DFT results

anatase-phase TiO₂ in which 1 Zn and 1 W replace Ti atoms in a cell of 8 formula units, lowest-energy configuration in the search, zero-stress geometry, symmetry P4̄2m by r2SCAN+rVV10 (remark: not checked against measurements) → normalised weight w_O at the valence band edge 0.96, proportion of the conduction band edge derived from titanium states 0.98
Ba-substituted perovskite SrTiO₃ (4 Ba on Sr sites per 8 formula units), one quasi-random cell, (001) film at -2% biaxial strain, space group P42mc by r2SCAN+rVV10 (remark: not checked against measurements; for one orientation of the dopants) → normalised weight w_O at the valence band edge 0.99, proportion of the conduction band edge derived from titanium states 0.96
perovskite phase of LaScO₃, (001) epilayer with +1% biaxial strain, sp. gr. P21/m by r2SCAN+rVV10 (remark: not checked against measurements) → normalised weight w_O at the valence band edge 0.95, proportion of the conduction band edge derived from scandium states 0.58, proportion of the conduction band edge derived from lanthanum states 0.37
Ruddlesden-Popper phase Ba₃Hf₂O₇, fully relaxed, space group I4/mmm by r2SCAN+rVV10 (remark: not checked against measurements) → normalised weight w_O at the valence band edge 0.99, proportion of the conduction band edge derived from hafnium states 0.64, proportion of the conduction band edge derived from barium states 0.29, proportion of the conduction band edge derived from oxygen states 0.06
rutile TiO2 with 1 Sn for Ti in 8 formula units, (110) film clamped to the lattice of MoO2, space group Cm by r2SCAN+rVV10 (remark: not checked against measurements) → normalised weight w_O at the valence band edge 0.95, proportion of the conduction band edge derived from titanium states 0.91, proportion of the conduction band edge derived from oxygen states 0.07
4-formula-unit SrTiO₃ perovskite supercell with 1 Y substituted for Ti and 1 F for O, lowest-energy config. found, stress σ = 0, s.g. P1 by r2SCAN+rVV10 (remark: not checked against measurements) → normalised weight w_O at the valence band edge 0.97, proportion of the conduction band edge derived from titanium states 0.90, proportion of the conduction band edge derived from oxygen states 0.08
Sc-substituted perovskite SrHfO₃ (1 Sc_Hf + 1 H_i per 8 f.u.), lowest-energy config. found, stress σ = 0, s.g. P1 by r2SCAN+rVV10 (remark: not checked against measurements) → normalised weight w_O at the valence band edge 0.93, proportion of the conduction band edge derived from hafnium states 0.79, proportion of the conduction band edge derived from strontium states 0.10, proportion of the conduction band edge derived from oxygen states 0.06, proportion of the conduction band edge derived from scandium states 0.05
perovskite phase of PbTiO₃, (001) film at +2% biaxial strain, space group Amm2 by r2SCAN+rVV10 (remark: not checked against measurements) → normalised weight w_O at the valence band edge 0.66, normalised weight w_Pb at the valence band edge 0.33, proportion of the conduction band edge derived from titanium states 0.92, proportion of the conduction band edge derived from oxygen states 0.08